formula, space group, theory, wavelength of the dip in R(λ) [nm], dip reflectivity R_dip [%]
Au5Y, Cm, r2SCAN, 620, 52
RuMg2Ca, Cmcm, r2SCAN, 660, 56
ZnAu4, I4/m, r2SCAN, 460, 42
NbHf2C3, Pnma, r2SCAN, 700, 29
Al4PtRu2Ni, R-3m, r2SCAN, 410, 34
Ba4GeSeBr2, P2/m, r²SCAN+rVV10, 430, 16
Al3RhRu2, Cmmm, r2SCAN, 600, 32
GaCu7, Fm-3m, r2SCAN, 440, 48
PdLa2As, Cmcm, r²SCAN+rVV10, 480, 36
CuPtPdGe, F-43m, r2SCAN, 410, 32
IrSrN, P4_2/mmc, r2SCAN, 540, 34
AuRh2Mg5, Pbam, r2SCAN, 480, 51